formula	space group	theory	result
TiVGe	I4/mmm	SevenNet-0 (machine-learned potential)	G_Hill 30.99 GPa; polycrystalline Young's modulus (Hill) 86.40 GPa; energy relative to the P4/nmm phase 13.03 meV atom⁻¹; ν (Hill average) 0.394
hexagonal NbCuAg	P6₃/mmc	MACE-MPA-0 (machine-learned potential)	G_Hill 49.18 GPa; polycrystalline Young's modulus (Hill) 134.2 GPa; maximum phonon frequency at Γ (simulation cell) 211.5 cm^-1; enthalpy of mixing ΔH_mix from the P6/mmm end members NbCu₂ and NbAg₂ 30.33 meV atom⁻¹; ν (Hill average) 0.365; longitudinal wave speed c_L in a polycrystal 4.969 km/s
orthorhombic Ti₂Al₅Ag	Amm2	PET-OMat-S (machine-learned potential)	G_Hill 62.23 GPa; polycrystalline Young's modulus (Hill) 156.8 GPa; maximum phonon frequency at Γ (simulation cell) 343.2 cm^-1; enthalpy of mixing ΔH_mix from the P63/mmc end members TiAg₃ and TiAl₃ -45.12 meV atom⁻¹; ν (Hill average) 0.260; longitudinal wave speed c_L in a polycrystal 6.624 km/s
monoclinic ordered In₀.₅Ga₀.₅VO₄	C2/m	DFT (r2SCAN)	G_Hill 54.69 GPa; polycrystalline Young's modulus (Hill) 138.7 GPa; maximum phonon frequency at Γ (simulation cell) 961.5 cm^-1; enthalpy of mixing ΔH_mix from the Cmcm end members InVO₄ and GaVO₄ -1.058 meV atom⁻¹; ν (Hill average) 0.268; longitudinal wave speed c_L in a polycrystal 6.143 km/s
trigonal Cd₂HgSSe₂	P3m1	Stillinger-Weber (force field)	G_Hill 29.26 GPa; polycrystalline Young's modulus (Hill) 74.76 GPa; second-order elastic constant C11 97.52 GPa; second-order elastic constant C12 35.87 GPa; second-order elastic constant C13 33.77 GPa; second-order elastic constant C33 102.4 GPa
hexagonal ordered RbCd₀.₅Zn₀.₅Sb	P-6m2	BEEF-vdW	G_Hill 13.16 GPa; polycrystalline Young's modulus (Hill) 32.46 GPa; second-order elastic constant C11 54.66 GPa; second-order elastic constant C12 20.57 GPa; second-order elastic constant C13 6.26 GPa; second-order elastic constant C33 25.54 GPa
D03 Mg₃La	-	PET-OMAD-S (machine-learned potential)	G_Hill 17.32 GPa; polycrystalline Young's modulus (Hill) 44.51 GPa; second-order elastic constant C11 45.56 GPa; second-order elastic constant C12 29.05 GPa; second-order elastic constant C44 28.30 GPa; ν (Hill average) 0.285
rhombohedral MoPd₃Se₈	R-3	SevenNet-l3i5 (machine-learned potential)	G_Hill 15.38 GPa; polycrystalline Young's modulus (Hill) 43.57 GPa; maximum phonon frequency at Γ (simulation cell) 191.1 cm^-1; enthalpy of mixing ΔH_mix from the Pbca end members PdSe₂ and MoSe₂ -14.98 meV atom⁻¹; ν (Hill average) 0.416; longitudinal wave speed c_L in a polycrystal 3.879 km/s
monoclinic Hg₃STeSe	P2₁	PET-MAD-S 1.6 (machine-learned potential)	G_Hill 13.29 GPa; polycrystalline Young's modulus (Hill) 36.38 GPa; maximum phonon frequency at Γ (simulation cell) 254.4 cm^-1; enthalpy of mixing ΔH_mix from the Cmc21 end members Hg₃SSe₂ and Hg₃STe₂ 2.718 meV atom⁻¹; ν (Hill average) 0.368; longitudinal wave speed c_L in a polycrystal 2.881 km/s
monoclinic Ba₂MgAl₂As₄	C2/m	DFT (PBEsol)	G_Hill 27.87 GPa; polycrystalline Young's modulus (Hill) 70.19 GPa; ν (Hill average) 0.259; longitudinal wave speed c_L in a polycrystal 4.213 km/s; v_t (polycrystal) 2.402 km/s
monoclinic NiAu₂Ag	Cm	MACE-MPA-0 (machine-learned potential)	G_Hill 32.53 GPa; polycrystalline Young's modulus (Hill) 89.65 GPa; maximum phonon frequency at Γ (simulation cell) 177.7 cm^-1; enthalpy of mixing ΔH_mix from the Pmm2 end members Au₃Ag and Ni₃Ag 48.88 meV atom⁻¹; ν (Hill average) 0.378; longitudinal wave speed c_L in a polycrystal 3.412 km/s
tetragonal TaAgCo₂	P4/mmm	DFT (PBEsol)	G_Hill 77.29 GPa; polycrystalline Young's modulus (Hill) 205.1 GPa; second-order elastic constant C11 291.3 GPa; second-order elastic constant C12 207.1 GPa; second-order elastic constant C13 141.3 GPa; second-order elastic constant C33 244.5 GPa